compound; system; theory; result
Al0.75Sc0.25N in the zinc blende structure with calcium occupying 4.17% of the cation sites and oxygen 4.17% of the anion sites; fully relaxed Al34Sc12Ca2N46O2 supercell, one special quasi-random structure; r2SCAN+rVV10; "effective coordination of Al atoms 4.0; d_mean(Al), bond length 1.906 Å; effective coordination of Sc atoms 4.0; d_mean(Sc), bond length 2.069 Å; effective coordination of Ca atoms 4.0; d_mean(Ca), bond length 2.231 Å"
ZB AlN containing 25% magnesium and 25% germanium (cation basis); fully relaxed Al24Mg12Ge12N48 supercell, one special quasi-random structure; r2SCAN+rVV10; "effective coordination of Al atoms 3.9; d_mean(Al), bond length 1.890 Å; effective coordination of Ge atoms 3.9; d_mean(Ge), bond length 1.876 Å; effective coordination of Mg atoms 3.9; d_mean(Mg), bond length 2.035 Å"
zinc blende AlN with Zn on 4.17% of the cation sites and O on 4.17% of the anion sites; stress-free, one quasi-random Al46Zn2N46O2 cell; r2SCAN+rVV10; "effective coordination of Al atoms 4.0; d_mean(Al), bond length 1.887 Å; effective coordination of Zn atoms 3.7; d_mean(Zn), bond length 1.996 Å; effective coordination of N atoms 4.0; d_mean(N), bond length 1.889 Å"
(Zn, Zr) co-doped layered hexagonal AlN with 8.33% Zn and 8.33% Zr on the cation sites, layers held flat; epitaxial constraint: wurtzite-phase (0001), biaxial strain -1%, single quasirandom configuration, Al40Zn4Zr4N48; r2SCAN+rVV10; "effective coordination of Al atoms 3.3; d_mean(Al), bond length 1.809 Å; effective coordination of Zn atoms 3.3; d_mean(Zn), bond length 1.911 Å; effective coordination of Zr atoms 4.0; d_mean(Zr), bond length 2.003 Å"